Simulation summary

With DFT-PBEsol, we obtain for P substituting for Se (site 1 of 2) in Pb7S3Se2Te2 (P1) (1 in 4) a length of lattice vector a of 4.289 Å, a unit-cell parameter b of 9.602 Å, a c of 10.64 Å, a mean dopant-site bond length (CN = 6) of 2.910 Å and a volumetric strain based on volume per atom of -1.231 %.
Calculations on Ti substituting for Hf in Hf2NbC3 (P-3m1) (1 in 8) with DFT-r2SCAN yield a length of lattice vector a of 3.222 Å, a c of 7.897 Å, a mean dopant-site bond length (CN = 6) of 2.256 Å and a volumetric strain based on volume per atom of -1.374 %.
Calculations on In2Se3Ti (P2_1/m) with rev-vdW-DF2 yield a length of lattice vector a of 7.784 Å, a unit-cell parameter b of 3.751 Å, a c of 10.35 Å, a density of 5.695 g/cm3, an average nearest-neighbour interatomic distance of 2.699 Å and a conventional unit-cell parameter β of 96.97 degrees.
Calculations on a P-for-S substitution (P_S) (site 1 of 3) in AlBeLa3S7 (P6_3) (1 in 28) with DFT-r2SCAN yield a length of lattice vector a of 10.20 Å, a c of 6.011 Å, an average distance from the impurity site to its closest neighbour of 2.118 Å and a volumetric strain based on volume per atom of 0.367 %.